Simulation summary

compound; symmetry; theory; remark; result
fcc Au(111) on cubic MnSe(100); -; r2SCAN+rVV10 with HSE06 band edges; this method failed a lab check: a barrier's change between two metals on one substrate; "electron barrier 1.62 eV; hole barrier 0.582 eV"
β-Mo₂N(001) on half-Heusler NbFeSb(100); -; r2SCAN+rVV10 with HSE06 band edges; this method failed a lab check: a barrier's change between two metals on one substrate; "electron barrier 0.535 eV; hole barrier 0.721 eV"
Fm-3m NiSi2(111) on C2/m NbAs2(001), fit 3; -; r2SCAN+rVV10; -; "shortest distance across 2.44 Å; contact potential 0.715 eV"
orthorhombic Ba₃P₄(010) on top of rhombohedral NaErS₂(0001); -; r2SCAN+rVV10 with HSE06 band edges; 4f levels left out; "valence offset (film less substrate) 1.48 eV; conduction offset (film less substrate) -0.584 eV"
fluorite CaF₂(111) on top of antifluorite Na₂O(111), fit 2; -; r2SCAN+rVV10 with HSE06 band edges; -; "valence offset (film less substrate) -5.57 eV; conduction offset (film less substrate) 0.333 eV"
VN contact to GaAs(100); -; r2SCAN with HSE06 band edges; "this method failed a lab check: a barrier's change between two contacts on one III–V crystal; this method failed a lab check: a barrier's change between two nitrides or other such compounds on Si or Ge"; "electron barrier 0.845 eV; hole barrier 0.381 eV"
tetragonal CuGaSe₂(101) with an orthorhombic FeSe₂(010) overlayer, fit 2; -; r2SCAN+rVV10; -; "work of separation 0.585 J/m²; shortest distance across 2.32 Å; interface dipole 0.467 eV"
orthorhombic BaPdS₂(110) with a hexagonal MnAs(10-11) overlayer; -; r2SCAN+rVV10; this method failed a lab check: work of separation; work of separation 1.26 J/m²
pyrite-type PtAs₂(100) with an orthorhombic Sr₂Nb₂O₇(010) overlayer; -; r2SCAN+rVV10; -; "work of separation 0.372 J/m²; shortest distance across 1.91 Å; interface dipole -1.21 eV"
γ-Bi₂MoO₆(120) on top of monoclinic Ta₂O₅(100); -; r2SCAN+rVV10 with HSE06 band edges; -; "valence offset (film less substrate) 0.592 eV; conduction offset (film less substrate) -1.05 eV"
BaPdO3; Pm-3m; r2SCAN; -; volume 13.4 Å³ per atom
tetragonal TiAl(101) with a hexagonal Hf(0001) overlayer; -; r2SCAN+rVV10; -; "work of separation 3.73 J/m²; shortest distance across 2.73 Å; contact potential 0.117 eV"
Be on HfO₂; -; r2SCAN with HSE06 band edges; "a learned potential made the glass; doubtful"; hole barrier 4.37 eV
cubic SrHg(110) with an antiperovskite Ti₃AlN(100) overlayer; -; r2SCAN+rVV10; -; "work of separation 1.75 J/m²; shortest distance across 2.87 Å; contact potential 1.28 eV"
Pnma GeSe(100) on F-43m YPtSb(110); -; r2SCAN+rVV10 with HSE06 band edges; -; "valence offset (film less substrate) -1.01 eV; conduction offset (film less substrate) -0.316 eV"
ML SnS in contact with PtTe₂; -; r2SCAN+rVV10; -; "unrelaxed work of separation 0.356 J/m²; spacing 3.24 Å; work function of the contact 4.40 eV; change of vacuum level on adding the sheet -0.186 eV"
cubic K₂Se(110) on top of tetragonal Ga₂AsP(112) [zincblende (110)], fit 4; -; r2SCAN+rVV10 with HSE06 band edges; -; "valence offset (film less substrate) -1.14 eV; conduction offset (film less substrate) 0.0586 eV"
Fm-3m TaC(100) on Fm-3m KH(100); -; r2SCAN+rVV10; -; "shortest distance across 1.92 Å; interface dipole 2.31 eV"
ε-ZnO₂H₂(001) on top of rhombohedral Al₂O₃(01-12); -; r2SCAN+rVV10 with HSE06 band edges; -; "valence offset (film less substrate) -0.327 eV; conduction offset (film less substrate) -3.60 eV"
TiSi₂(111) [Fddd] with a fcc Pt(111) overlayer, fit 4; -; r2SCAN+rVV10; -; "work of separation 4.16 J/m²; shortest distance across 2.23 Å; contact potential 1.24 eV"
orthorhombic FeP₂(010) on top of cubic Cs₂TeCl₆(111); -; r2SCAN+rVV10 with HSE06 band edges; -; "valence offset (film less substrate) 0.234 eV; conduction offset (film less substrate) -1.34 eV"
fcc Al(100) on orthorhombic CoAsS(010); -; r2SCAN+rVV10 with HSE06 band edges; this method failed a lab check: a barrier's change between two metals on one substrate; "electron barrier 0.831 eV; hole barrier 0.953 eV"
hexagonal Be(10-11) with a tetragonal Sn(100) overlayer, fit 4; -; r2SCAN+rVV10; -; "work of separation 1.43 J/m²; shortest distance across 2.55 Å; contact potential -1.01 eV"
W2Mn3Si; P63/mmc; r2SCAN; -; net moment 0.00 μB per atom
Fm-3m Al(111) on C2/c LuNbO4(22-1), fit 3; -; r2SCAN+rVV10 with HSE06 band edges; this method failed a lab check: a barrier's change between two metals on one substrate; "electron barrier 0.690 eV; hole barrier 4.51 eV"
monoclinic TaON(100) with an orthorhombic Si₂N₂O(110) overlayer; -; r2SCAN+rVV10; -; "work of separation 2.66 J/m²; shortest distance across 1.65 Å; interface dipole -0.129 eV"
fcc Au(110) with a cubic FeCo(110) overlayer; -; r2SCAN+rVV10; -; "work of separation 3.35 J/m²; shortest distance across 2.57 Å; contact potential -0.104 eV"
zinc-blende BeTe(110) with an orthorhombic InS(010) overlayer; -; r2SCAN+rVV10; -; "work of separation 0.931 J/m²; shortest distance across 2.02 Å; interface dipole 0.981 eV"
cubic InP(110) with a monoclinic Li₃TaO₄(001) overlayer, fit 2; -; r2SCAN+rVV10; -; "work of separation 0.544 J/m²; shortest distance across 2.12 Å; interface dipole -0.371 eV"
β-AlGaO₃/β-Ga₂O₃ interface, strained to β-AlGaO₃ (010); -; a dielectric-dependent hybrid + spin-orbit coupling; this method failed a lab check: barrier for holes; hole barrier from the first layer into the second -0.0182 eV
hexagonal TiSe(10-10) with an orthorhombic Pd₃B(110) overlayer; -; r2SCAN+rVV10; -; "work of separation 2.07 J/m²; shortest distance across 2.27 Å; contact potential 0.962 eV"
InAl₂P₃; Imm2; HSE06; -; "complexity factor of the electrons in HSE06 1.8; electron mass in HSE06, in the lightest direction 0.27 mₑ; electron mass in HSE06, in the heaviest direction 0.54 mₑ; least vertical distance from the electrons' band to the next, near its edge, in HSE06 0.66 eV; assured complexity factor of the electrons in HSE06 1.2; assured density-of-states mass of the electrons in HSE06 0.40 mₑ"